Simulation summary

CH$_{3}$C(C)CHCCH$_{3}$(ads) → CH$_{3}$C(C)CHCCH$_{2}$(ads) + H(ads) on the Ru(0001) surface by rev-vdW-DF2 (remark: not checked against measurements) → reaction energy (each species adsorbed separately) -0.28 eV
gas-phase reaction Be(OH)2 → Be(OH) + OH by PBE0-D3(BJ) → Be-O distance to the leaving ligand in the reactant 1.425 Å, total Wiberg-Mayer bond order to the leaving ligand 0.44, relaxed force constant of the bond that breaks 444 N/m, Bader charge on the leaving ligand in the reactant -0.87 e, electronic dissociation energy to unrelaxed fragments 567 kJ/mol
m-HfO$_{2}$, Ta atom occupying a Hf lattice site (Ta$_\text{Hf}$), net charge +1 per defect, number density 1 x 10^20/cm^3, scattering by free charge carriers excluded by r2SCAN + T-matrix and Boltzmann transport (remark: this method missed its lab check on dopants that give free carriers; the defect's scattering is probably a little low; the change in the bonds probably reaches beyond the atoms calculated; the host's anharmonic force constants fit less well than usual) → mean phonon-defect scattering rate (1.5 THz) 0.19 ns⁻¹, mean phonon-defect scattering rate (2 THz) 0.69 ns⁻¹, mean phonon-defect scattering rate (3 THz) 4.7 ns⁻¹, mean phonon-defect scattering rate (4 THz) 9.9 ns⁻¹, mean phonon-defect scattering rate (6 THz) 14 ns⁻¹, mean phonon-defect scattering rate (8 THz) 28 ns⁻¹
V_O–H complex with a single H in low-density a-InGaZnO$_{4}$ (density 5.24 g/cm³), site-averaged value by hybrid DFT (HSE06) (remark: a learned potential made the glass; not checked against measurements) → lowest single-hop barrier (charge +1, from H on metal to a hydroxyl) 1.36 eV, lowest single-hop barrier (charge +1, H moves among the metals) 1.31 eV